We ran vdW-DF-C09 on KRb3Cl4F4 in Amm2 (+3.6% shear deformation between [001] and [100]) and found that its calculated band gap is 2.67 eV.

We ran PET-OMat-S (machine-learned potential) on potassium calcium iodide in R-3 and found that its volume is 46.8 Å³/atom.

When PdAuAgIn in I-4m2 is calculated with HSE, the calculated band gap is 0.00 eV.

We ran r2SCAN0 on AuGeAs in R3m (lattice parameters set to AuSiAs values) and found that its calculated smallest direct gap is 2.859 eV.

When HfVSnS6 in R3 is calculated with HSE06+D3(BJ), the calculated band gap is 0.00 eV.

We ran HISS on PNO2F6 in Cmmm and found that its calculated smallest direct gap is 6.523 eV.

When YRu2SiP in I4mm is calculated with HISS, the calculated band gap is 0.00 eV.

When In3AlAs4 in R3m (uniaxial strain ε = +0.8% along [11-20]) is calculated with HSE, the volume is 27.1 Å³/atom.

We ran GGA-PBEsol on AgBS2 in I-42d (remark: without LO-TO splitting) and found that its highest zone-center phonon frequency is 649 cm-1.

When Fe6Al3VSi2 in Cmmm (+0.8% uniaxial strain along [001]) is calculated with AM05, the calculated band gap is 0.00 eV.

When CaInVF6 in P312 is calculated with r²SCAN, the net magnetic moment is 0.22 μB/atom.

When Rb2LiIrI5Br in Cm is calculated with PET-OMAD-S (machine-learned potential), the highest zone-centre vibration of the computed cell is 242.6 cm⁻¹ and the energy of mixing from Rb2LiIrBr6 and Rb2LiIrI6 in the P-3m1 structure is 3.671 meV/atom.

When potassium bismuth sulfide in R3m (P = 3 GPa) is calculated with r²SCAN, the static dielectric constant is 32.7.

When Sb2SO6 in C2/c (-0.75% equibiaxial strain in (010)) is calculated with PBE0-1/3, the calculated smallest direct gap is 5.872 eV.

When K2MgGeSe4 in I-42m is calculated with AM05, the calculated smallest direct gap is 2.013 eV.

When cobalt monogermanide in Pnma (-1% equibiaxial strain in (010)) is calculated with r2SCAN+rVV10+SOC, the volume is 12.7 Å³/atom.